{"formula": "4H-carborundum", "case": "pair made of the C self-interstitial and P substituting for C, 4H polytype, charge +1, on the C site with 4 Si at 1.89 Å, atom: P with 1 C at 1.87 Å and 4 Si at 2.14 to 2.28 Å, part of the defect", "xc": "HSE06 ΔSCF on r2SCAN geometries", "remark": "such values missed their lab check, which had only other elements", "P 2p core-level shift with respect to P_Si in the +1 charge state [eV]": -2.33}